DFT results

r2SCAN gives an O atom (bonded to 1 In, 1 Ga and 1 Zn; 2.89 Å from the defect) at interstitial H (charge -1; as H on metal; nearest metals Ga at 1.6 Å, Ga at 1.8 Å, Ga at 2.6 Å, Zn at 2.7 Å and Zn at 3.4 Å) in InGaZnO4 in a low-density amorphous state at 5.24 g/cm³ (remark: such values missed their lab check; a learned potential made the glass; usually not the lowest form at this charge) a ¹⁷O quadrupole coupling C_Q (eQV_zz/h) of 5.37 MHz and a η_Q of 0.26.